Computed values

[r2SCAN shifted to the HSE06 gap] K2WO2F4 in #12: RI at 589 nm (31° from the c axis) = 1.58, index of refraction for b-polarized light (589 nm) = 1.59, refractive index at 589 nm in a direction 32° from the a axis = 1.97
[r2SCAN shifted to the HSE06 gap + spin-orbit coupling] RaBiBS4 in C2/m: refractive index at 589 nm in a direction 32° from the a axis = 2.42, RI at 589 nm (21° from the c axis) = 2.76, index of refraction for b-polarized light (589 nm) = 3.13
[r2SCAN+U shifted to the HSE06 gap] MgMnP4O12 in #15: RI at 589 nm (almost normal to the bc plane) = 1.59, index of refraction for b-polarized light (589 nm) = 1.60, RI at 589 nm (10° from the c axis) = 1.62
[r2SCAN+U shifted to the HSE06 gap] LiNiF4 in #14: RI at 589 nm (33° from the c axis) = 1.75, index of refraction for b-polarized light (589 nm) = 1.80, refractive index at 589 nm in a direction 10° from the a axis = 1.85
[r2SCAN+rVV10 shifted to the HSE06 gap] Ga2ZrBr6 in #14: index of refraction for b-polarized light (589 nm) = 2.39, refractive index at 589 nm normal to the ab plane = 2.42, index of refraction for a-polarized light (589 nm) = 2.51
[r2SCAN shifted to the HSE06 gap + spin-orbit coupling] Be2(BO3)I in #167: RI at 589 nm (polarization ⊥ c) = 1.76, n (E ∥ c, λ = 589 nm) = 1.91
[r2SCAN+U shifted to the HSE06 gap] Ra2La2MnW2O12 in R-3m: RI at 589 nm (polarization ⊥ c) = 2.32, n (E ∥ c, λ = 589 nm) = 2.21
[r2SCAN shifted to the HSE06 gap] PtF4 in #43: index of refraction for a-polarized light (589 nm) = 2.01, index of refraction for b-polarized light (589 nm) = 2.00, n (E ∥ c, λ = 589 nm) = 1.89
[r2SCAN shifted to the HSE06 gap] RaCe2MnS5 in #140: RI at 589 nm (polarization ⊥ c) = 2.56, n (E ∥ c, λ = 589 nm) = 2.49
[r2SCAN+rVV10 shifted to the HSE06 gap] K3Tm2BiTe6 in C2/m: refractive index at 589 nm normal to the ab plane = 2.79, index of refraction for b-polarized light (589 nm) = 3.17, index of refraction for a-polarized light (589 nm) = 3.17
[r2SCAN+U+rVV10 shifted to the HSE06 gap] CsTlNiBr4 in #11: index of refraction for b-polarized light (589 nm) = 1.96, refractive index at 589 nm in a direction 34° from the a axis = 1.97, RI at 589 nm (46° from the c axis) = 2.04
[r2SCAN+rVV10 shifted to the HSE06 gap] PuIClF in #160: RI at 589 nm (polarization ⊥ c) = 2.02, n (E ∥ c, λ = 589 nm) = 2.01
[r2SCAN shifted to the HSE06 gap] Rb3LiZn2F8 in #164: RI at 589 nm (polarization ⊥ c) = 1.44, n (E ∥ c, λ = 589 nm) = 1.45
[r2SCAN+rVV10 shifted to the HSE06 gap] C18H7F5 in C2/c: RI at 589 nm (10° from the c axis) = 1.58, RI at 589 nm (almost normal to the bc plane) = 1.99, index of refraction for b-polarized light (589 nm) = 3.47
[r2SCAN shifted to the HSE06 gap] LiYSiO4 in #14: index of refraction for b-polarized light (589 nm) = 1.71, RI at 589 nm (6° from the c axis) = 1.71, RI at 589 nm (almost normal to the bc plane) = 1.73
[r2SCAN+U+rVV10 shifted to the HSE06 gap] C12H24Ba2Cl2N4NiO18 in P-1: principal refractive index at 589 nm (31° from b) = 1.55, refractive index at 589 nm in a direction 43° from the a axis = 1.71, RI at 589 nm (17° from the c axis) = 1.77
[r2SCAN+rVV10 shifted to the HSE06 gap] Na2HoPuTe4 in #10: refractive index approximately perpendicular to (001) at a wavelength of 589 nm = 2.65, index of refraction for b-polarized light (589 nm) = 2.86, refractive index at 589 nm in a direction 4° from the a axis = 2.95
[r2SCAN shifted to the HSE06 gap + spin-orbit coupling] Cs2Pb(NO3)2Cl2 in #141: RI at 589 nm (polarization ⊥ c) = 1.89, n (E ∥ c, λ = 589 nm) = 1.82
[r2SCAN shifted to the HSE06 gap + spin-orbit coupling] PbGa2Br4 in #65: index of refraction for a-polarized light (589 nm) = 2.60, index of refraction for b-polarized light (589 nm) = 2.62, n (E ∥ c, λ = 589 nm) = 2.66
[r2SCAN shifted to the HSE06 gap] Ca2ZnPN in #11: RI at 589 nm (4° from the c axis) = 2.75, RI at 589 nm (almost normal to the bc plane) = 2.98, index of refraction for b-polarized light (589 nm) = 3.11
[r2SCAN+rVV10 shifted to the HSE06 gap] Tl2UCl5F in #8: RI at 589 nm (almost normal to the bc plane) = 1.87, index of refraction for b-polarized light (589 nm) = 1.87, RI at 589 nm (9° from the c axis) = 1.88
[r2SCAN+rVV10 shifted to the HSE06 gap] Mg(BF4)2 in #12: index of refraction for b-polarized light (589 nm) = 1.34, RI at 589 nm (36° from the c axis) = 1.34, refractive index at 589 nm in a direction 25° from the a axis = 1.36
[r2SCAN shifted to the HSE06 gap] LiZr2(PO4)3 in #167: RI at 589 nm (polarization ⊥ c) = 1.68, n (E ∥ c, λ = 589 nm) = 1.69
[r2SCAN+U+rVV10 shifted to the HSE06 gap] RbMgMnCl6 in #5: refractive index at 589 nm in a direction 30° from the a axis = 1.54, RI at 589 nm (32° from the c axis) = 1.84, index of refraction for b-polarized light (589 nm) = 1.88
[r2SCAN+U+rVV10 shifted to the HSE06 gap] CoC8O4F4·4H2O in #2: refractive index at 589 nm in a direction 44° from the a axis = 1.52, principal refractive index at 589 nm (13° from b) = 1.80, RI at 589 nm (44° from the c axis) = 1.84
[r2SCAN shifted to the HSE06 gap] Ag5AuF8 in #82: RI at 589 nm (polarization ⊥ c) = 2.29, n (E ∥ c, λ = 589 nm) = 2.21
[r2SCAN shifted to the HSE06 gap] KCaBe2(BO3)2F in P-31c: RI at 589 nm (polarization ⊥ c) = 1.61, n (E ∥ c, λ = 589 nm) = 1.57
[r2SCAN+rVV10 shifted to the HSE06 gap] C16H12Br2F2S2 in #2: refractive index at 589 nm in a direction 21° from the a axis = 1.70, RI at 589 nm (54° from the c axis) = 1.98, RI at 589 nm (36° from the c axis) = 2.07
[r2SCAN+U+rVV10 shifted to the HSE06 gap] CsMnPuI6 in #149: RI at 589 nm (polarization ⊥ c) = 1.88, n (E ∥ c, λ = 589 nm) = 1.84
[r2SCAN shifted to the HSE06 gap] BaPtF6 in R-3m: RI at 589 nm (polarization ⊥ c) = 1.66, n (E ∥ c, λ = 589 nm) = 1.71
[r2SCAN shifted to the HSE06 gap] Na2InPuF8 in #47: index of refraction for a-polarized light (589 nm) = 1.55, index of refraction for b-polarized light (589 nm) = 1.50, n (E ∥ c, λ = 589 nm) = 1.55
[r2SCAN shifted to the HSE06 gap] ScAm2TaO6 in #14: index of refraction for b-polarized light (589 nm) = 3.23, refractive index at 589 nm in a direction 56° from the a axis = 3.16, RI at 589 nm (21° from the c axis) = 3.26